Calculated properties

1. ZrVO4 (#13), neutral zirconium vacancy, 24-atom cell, from the pure elements: r²SCAN+rVV10 (remark: doubtful: it includes the strain energy of another functional's geometry) formation energy 9.2 eV
2. Ga2TeS (#12), 2D slab, 1 layer: HISS computed minimum direct energy gap 2.495 eV, hole effective mass (harmonic mean over directions) 0.216 m₀
3. Sc2GaAlN4 (#12): GGA-PBEsol V/N 10 Å3/atom
4. PtAuPdCu3 (#139): PET-OMat-S (machine-learned potential) bulk modulus B 161 GPa
5. Pt6Ni2Al, (001) slab, about 8 Å thick (on the ordered crystal's own axes), with Ir for the outermost Pt: HSE (remark: doubtful) work function Φ 5.1 eV
6. SnGe11 (#1): optB86b-vdW DOS within ~0.4 eV of EF 0.051 states/eV per atom
7. Sr3Au4Al2 (C2/m), Cu substituting for Au (3-fold site), 1 in 12: OFR2 DOS within ~0.4 eV of EF 0.542 states/eV per atom
8. GaAl3As3Sb (#156): TPSS (remark: doubtful: it includes the strain energy of another functional's geometry) formation energy from the elements -0.3 eV atom⁻¹